Calculated properties

[N12] CdHg2Zn3Te6 [Cm], neutral mercury vacancy (site 2 of 2), 36-atom cell, from the pure elements (remark: doubtful: it includes the strain energy of another functional's geometry): formation energy = 1.82 eV